Calculated properties

Sr2MgPt3As4 [#115] / r2SCAN / L* value: 66 / redness (a*): 2 / yellowness (b*): 5 / chroma C*: 5
CaLa2Au6 [#191] / r2SCAN / L* value: 76 / redness (a*): 0.00 / yellowness (b*): 13 / chroma C*: 13
YScZn [I4mm] / r2SCAN / L* value: 77 / redness (a*): -2 / yellowness (b*): 1 / chroma C*: 2
BaAg9In2 [#166] / r2SCAN / L* value: 87 / redness (a*): 4 / yellowness (b*): 6 / chroma C*: 7
Sc5AgZn4 [P4/mmm] / r2SCAN / L* value: 74 / redness (a*): 1 / yellowness (b*): 2 / chroma C*: 2
Y3RhAg2In3 [#189] / r2SCAN / L* value: 77 / redness (a*): 1 / yellowness (b*): 8 / chroma C*: 8
MgNi7Sb2 [#139] / r2SCAN / L* value: 83 / redness (a*): 0.00 / yellowness (b*): 8 / chroma C*: 8
CaLaCuAg [F-43m] / r2SCAN / L* value: 73 / redness (a*): -15 / yellowness (b*): 4 / chroma C*: 15
BaSrIrCu [#160] / r²SCAN+rVV10 / L* value: 69 / redness (a*): 2 / yellowness (b*): -5 / chroma C*: 6
Au2Zn3Ga [#26] / r2SCAN / L* value: 90 / redness (a*): -1 / yellowness (b*): 2 / chroma C*: 2
VFeRh2 [P4/mmm] / r2SCAN / L* value: 85 / redness (a*): -1 / yellowness (b*): -1 / chroma C*: 2
TaAl5 [#182] / r2SCAN / L* value: 80 / redness (a*): -1 / yellowness (b*): -2 / chroma C*: 2